DFT results

We ran LAK on r2SCAN geometries on an O atom (bonded to 2 In, 1 Ga and 1 Zn; 3.83 Å from the defect) at an O vacancy (charge +2; the missing O was bonded to 1 In, 1 Ga and 1 Zn; nearest metals In at 2.6 Å, Zn at 2.9 Å and Zn at 3.4 Å) in low-density a-InGaZnO4 model with ρ = 5.24 g·cm⁻³ (remark: such values missed their lab check; a learned potential made the glass; includes a lasting rearrangement of the glass) and found that its quadrupole coupling C_Q of ¹⁷O is 5.13 MHz.